We ran DFT (r2SCAN) on HgFr2O2 in I4/mmm and found that its mean atomic volume is 30.2 Å³/atom.

When Cu3NbTe4 in P3m1 is calculated with r2SCAN+rVV10 (remark: the crystal is unstable), the energy release (−ΔE) on reactive uptake of O2 is 7.99 eV per molecule.